Computed values

When the (110) facet of tetragonal TaVO4 (tantalum vanadium oxide) (P-421m, No. 113) is calculated with r²SCAN+rVV10, the surface energy is 1.21 J/m2.